DFT results

At the r²SCAN+rVV10//rev-vdW-DF2 level, CH2CCHCCH adsorbed on Mo(110) (remark: the same calculation in rev-vdW-DF2 missed its lab check on binding energies) shows a ΔG_ads (harmonic approximation, 200 °C, 10 Pa) of -5.02 eV, a ΔG_ads (harmonic approximation, 300 °C, 10 Pa) of -4.69 eV and a ΔG_ads (harmonic approximation, 400 °C, 10 Pa) of -4.37 eV.

At the rev-vdW-DF2 level, CH3CH2CH3 adsorbed on the Ru(10-15) surface (remark: this method missed its lab check on binding energies) shows a ΔG_ads (harmonic approximation, 200 °C, 10 Pa) of 0.48 eV, a ΔG_ads (harmonic approximation, 300 °C, 10 Pa) of 0.71 eV and a ΔG_ads (harmonic approximation, 400 °C, 10 Pa) of 0.95 eV.